Simulation summary

* HCHO* → HCO* + H* on Ru(0001) at a TMM precoverage of 2.9 nm⁻², 1.02 nm² cell, tmm: trimethylenemethane: harmonic transition-state theory on rev-vdW-DF2 (remark: this method missed its lab check on clean surfaces' barriers; an adsorbed state may be short-lived) base-10 logarithm of the per-site reverse rate constant in s⁻¹ at 300 °C and unit coverages 9.1
* hydroxylated (-111)-oriented monoclinic HfO2 surface with 2.3 × 10¹⁴ terminal and 2.3 × 10¹⁴ bridging OH per cm², band of the Ru-O stretch of OH bonded to Hf and Ru (mixed with the bend of OH bonded to Hf and Ru; one mode per cell) at the reacting site after the step O-H* + Ru(EtCp)(dmpd) → O-Ru(EtCp)* + Hdmpd (dmpd = 2,4-dimethylpentadienyl), 1.3 nm² surface cell: r2SCAN+rVV10 (remark: the product may have lower forms) mean bond length ⟨r⟩ of the stretching bonds 2.092 angstrom, longitudinal Cartesian force constant between the bonded atoms 8.4 eV/Å²
* the reaction CH3OH* → CH2OH* + H* on Mo(321) precovered with 10.8 F per nm², 1.11 nm² cell: rev-vdW-DF2 (remark: this method missed its lab check on clean surfaces' barriers) activation barrier relative to the adsorbed reactant 1.09 eV, E_a of the reverse step, with the products adsorbed apart as the reference 0.52 eV, transition-state level on the energy profile, with the gas-phase reactant as zero 0.45 eV, TS energy shift, covered minus clean surface, gas-referenced 0.82 eV
* cleavage of the Sc–O bond by aqueous OH⁻ in the ScCl2(H2O)-OSc(OH)2(H2O) cluster model of Sc2O3, hydrolysis reaction, 3 additional explicit waters, etchant concentration 1 mol/L: LC-ωPBE-D3(BJ)/SMD//B3LYP-D4 (remark: this method missed its lab check; the metal has fewer neighbors than in many solids, so may react far more easily than its film; the metal may hold too few waters; ωB97M-V's barriers on metals are below measured ones; forms with a further bridge, which can be much lower, were left out) Δ‡G at 25 °C (greatest increase from the reactants or any preceding local minimum) 50.2 kJ mol⁻¹, common logarithm of the transition-state theory (TST) rate per bond per second in 1 molar etchant at 25 °C 4.0